r2SCAN+rVV10 run on Na₄SiO₄ (P1̄), neutral Si vacancy, under silicon-rich conditions finished: formation energy E_f = 14.0 eV
r2SCAN run on AgCuZnSnSe4 (I-4), (101) surface finished: surface energy γ = 0.3 J/m²
r2SCAN run on ScRu₂Sb (Fm3̄m), (210) slab finished: surface energy γ = 2.1 J/m²
HSE06 run on YCuW₂O₈ (P2/c), NM calculation finished: calculated bandgap energy = 2.5 eV